Simulation summary

Cp(ads) on Rh(100) by rev-vdW-DF2 → shortest bond from adsorbate C to surface Rh 2.14 Å, longest C-C bond length within the adsorbate 1.48 Å